* Ba3AsN in P63/mmc: r2SCAN+rVV10 barium 5p occupation number per atom 5.9, Ba 5p-band center vs. VBM (occupied states) -13.18 eV, arsenic 4s occupation number per atom 1.8, As 4s-band center vs. VBM (occupied states) -9.03 eV, arsenic 4p occupation number per atom 4.8, As 4p-band center vs. VBM (occupied states) -1.04 eV
* CaMg5In2 in Immm: r2SCAN indium 5s occupation number per atom 1.6, normalized first moment of the occupied In 5s projected density of states about EF -5.73 eV, indium 5p occupation number per atom 3.6, normalized first moment of the occupied In 5p projected density of states about EF -2.27 eV
* Cm(OH)2Cl in P21/m: r2SCAN hydrogen 1s occupation number per atom 0.3, H 1s-band center vs. VBM (occupied states) -5.74 eV, chlorine 3p occupation number per atom 5.5, Cl 3p-band center vs. VBM (occupied states) -1.97 eV
* CeTa4O12 in I4/mmm: r2SCAN oxygen 2p occupation number per atom 4.8, O 2p-band center vs. VBM (occupied states) -2.41 eV
* MgRuO4 in P2/c: r2SCAN ruthenium 4d occupation number per atom 5.4, Ru 4d-band center vs. VBM (occupied states) -4.96 eV, oxygen 2p occupation number per atom 4.9, O 2p-band center vs. VBM (occupied states) -3.50 eV
* Sc6Ag5Ga in Cmmm: r2SCAN gallium 4p occupation number per atom 3.0, normalized first moment of the occupied Ga 4p projected density of states about EF -2.16 eV
* Mn3Fe2V(PO4)6 in P1: r2SCAN+U manganese 3d occupation number per atom 4.8, Mn 3d-band center vs. VBM (occupied states) -4.46 eV, iron 3d occupation number per atom 6.1, Fe 3d-band center vs. VBM (occupied states) -3.25 eV, vanadium 3d occupation number per atom 2.9, V 3d-band center vs. VBM (occupied states) -3.91 eV
* AlPaGeO6 in P-31c: r2SCAN germanium 4s occupation number per atom 0.6, Ge 4s-band center vs. VBM (occupied states) -7.25 eV, germanium 4p occupation number per atom 0.9, Ge 4p-band center vs. VBM (occupied states) -4.44 eV, oxygen 2p occupation number per atom 4.9, O 2p-band center vs. VBM (occupied states) -2.41 eV
* lanthanum aluminium oxide (LaAlO3) in C2/c: r2SCAN lanthanum 5d occupation number per atom 1.1, La 5d-band center vs. VBM (occupied states) -2.05 eV, lanthanum 4f occupation number per atom 0.2, La 4f-band center vs. VBM (occupied states) -1.05 eV, aluminum 3p occupation number per atom 0.7, Al 3p-band center vs. VBM (occupied states) -2.70 eV
* Sr3NiIrO6 in R-3c: r2SCAN+U nickel 3d occupation number per atom 8.2, Ni 3d-band center vs. VBM (occupied states) -4.34 eV, iridium 5d occupation number per atom 6.7, Ir 5d-band center vs. VBM (occupied states) -3.70 eV, oxygen 2p occupation number per atom 5.2, O 2p-band center vs. VBM (occupied states) -3.73 eV
* BiInS2 in P21/m: r2SCAN+rVV10 indium 5p occupation number per atom 1.6, sulfur 3p occupation number per atom 4.7, normalized first moment of the occupied S 3p projected density of states about EF -3.33 eV
* CuCr4VSe8 in F-43m: r2SCAN copper 3d occupation number per atom 9.7, Cu 3d-band center vs. VBM (occupied states) -1.90 eV, chromium 3d occupation number per atom 4.7, Cr 3d-band center vs. VBM (occupied states) -2.36 eV, vanadium 3d occupation number per atom 3.6, V 3d-band center vs. VBM (occupied states) -1.95 eV
* La5CO4 in I4/m: r2SCAN oxygen 2p occupation number per atom 4.8, normalized first moment of the occupied O 2p projected density of states about EF -5.02 eV
* KTl2MoCl6 in R-3m: r2SCAN+U+rVV10 potassium 3p occupation number per atom 6.0, K 3p-band center vs. VBM (occupied states) -12.28 eV, thallium 6s occupation number per atom 1.9, Tl 6s-band center vs. VBM (occupied states) -3.35 eV, thallium 6p occupation number per atom 0.7, molybdenum 4d occupation number per atom 4.5
* LaCoAl4 in Pmma: r2SCAN lanthanum 5d occupation number per atom 2.4, normalized first moment of the occupied La 5d projected density of states about EF -2.68 eV, lanthanum 4f occupation number per atom 0.2, normalized first moment of the occupied La 4f projected density of states about EF -1.69 eV, cobalt 3d occupation number per atom 8.1, normalized first moment of the occupied Co 3d projected density of states about EF -2.17 eV
* Cs3PaU2As6 in C2/m: r2SCAN+rVV10 cesium 5p occupation number per atom 5.9, Cs 5p-band center vs. VBM (occupied states) -8.97 eV, protactinium 6d occupation number per atom 2.9, protactinium 5f occupation number per atom 1.6, Pa 5f-band center vs. VBM (occupied states) -0.65 eV, uranium 6d occupation number per atom 2.7
* Na2Mn2Si2O7 in P21/c: r2SCAN+U manganese 3d occupation number per atom 5.2, Mn 3d-band center vs. VBM (occupied states) -2.29 eV, silicon 3p occupation number per atom 0.9, Si 3p-band center vs. VBM (occupied states) -5.30 eV, oxygen 2p occupation number per atom 5.2, O 2p-band center vs. VBM (occupied states) -3.81 eV
* Sc5Re2C7 in Cmmm: r2SCAN scandium 3d occupation number per atom 1.8, normalized first moment of the occupied Sc 3d projected density of states about EF -3.05 eV, rhenium 5d occupation number per atom 5.6, normalized first moment of the occupied Re 5d projected density of states about EF -3.79 eV, carbon 2p occupation number per atom 3.3, normalized first moment of the occupied C 2p projected density of states about EF -4.42 eV
* AuGeSb2 in I-42d: r2SCAN+rVV10 gold 5d occupation number per atom 9.6, normalized first moment of the occupied Au 5d projected density of states about EF -4.77 eV, germanium 4s occupation number per atom 1.5, normalized first moment of the occupied Ge 4s projected density of states about EF -9.04 eV, germanium 4p occupation number per atom 2.6, normalized first moment of the occupied Ge 4p projected density of states about EF -3.84 eV
* Ag2MnCr2Se6 in C2/m: r2SCAN selenium 4p occupation number per atom 4.7, Se 4p-band center vs. VBM (occupied states) -3.22 eV
* FeNi12Ga3 in P4/mmm: r2SCAN iron 3d occupation number per atom 6.6, normalized first moment of the occupied Fe 3d projected density of states about EF -3.65 eV, nickel 3d occupation number per atom 8.8, normalized first moment of the occupied Ni 3d projected density of states about EF -2.10 eV, gallium 4s occupation number per atom 1.3, normalized first moment of the occupied Ga 4s projected density of states about EF -7.49 eV
* Sc8Cu2Au in C2/m: r2SCAN scandium 3d occupation number per atom 1.9, normalized first moment of the occupied Sc 3d projected density of states about EF -1.16 eV, copper 3d occupation number per atom 9.7, normalized first moment of the occupied Cu 3d projected density of states about EF -3.28 eV, gold 5d occupation number per atom 9.5, normalized first moment of the occupied Au 5d projected density of states about EF -5.36 eV
* Sc3Rh2Ga9 in Immm: r2SCAN gallium 4p occupation number per atom 2.3, normalized first moment of the occupied Ga 4p projected density of states about EF -3.98 eV
* Mg2FePtO6 in R3: r2SCAN+U iron 3d occupation number per atom 5.6, normalized first moment of the occupied Fe 3d projected density of states about EF -6.06 eV, platinum 5d occupation number per atom 7.4, normalized first moment of the occupied Pt 5d projected density of states about EF -4.14 eV, oxygen 2p occupation number per atom 5.1, normalized first moment of the occupied O 2p projected density of states about EF -3.20 eV
* RbThSe2F in P21/m: r2SCAN+rVV10 rubidium 4p occupation number per atom 6.0, Rb 4p-band center vs. VBM (occupied states) -9.54 eV, thorium 6d occupation number per atom 2.0, Th 6d-band center vs. VBM (occupied states) -2.69 eV, thorium 5f occupation number per atom 0.6, Th 5f-band center vs. VBM (occupied states) -1.26 eV
* RhGeTe in P21/c: r2SCAN tellurium 5s occupation number per atom 1.7, Te 5s-band center vs. VBM (occupied states) -11.68 eV, tellurium 5p occupation number per atom 4.0, Te 5p-band center vs. VBM (occupied states) -3.42 eV
* CsAcO2 in P63/mmc: r2SCAN oxygen 2p occupation number per atom 4.9, O 2p-band center vs. VBM (occupied states) -0.91 eV
* C10H12MnN2O6 in C2/c: r2SCAN+rVV10 carbon 2p occupation number per atom 2.5, C 2p-band center vs. VBM (occupied states) -6.37 eV, oxygen 2p occupation number per atom 4.8, O 2p-band center vs. VBM (occupied states) -4.61 eV
* Na2LiCaCl5 in Cmc21: r2SCAN+rVV10 chlorine 3p occupation number per atom 5.8, Cl 3p-band center vs. VBM (occupied states) -1.06 eV
* InGa7N8 in Cm: r2SCAN gallium 4p occupation number per atom 1.0, Ga 4p-band center vs. VBM (occupied states) -3.36 eV, nitrogen 2p occupation number per atom 4.2, N 2p-band center vs. VBM (occupied states) -2.78 eV
* ScHf2Ir4Zn in R-3m: r2SCAN zinc 3d occupation number per atom 10, normalized first moment of the occupied Zn 3d projected density of states about EF -7.64 eV
* Ga2CrPuO8 in Cmmm: r2SCAN+U gallium 4s occupation number per atom 0.5, Ga 4s-band center vs. VBM (occupied states) -6.54 eV, gallium 4p occupation number per atom 0.7, Ga 4p-band center vs. VBM (occupied states) -4.48 eV, chromium 3d occupation number per atom 3.9, Cr 3d-band center vs. VBM (occupied states) -3.27 eV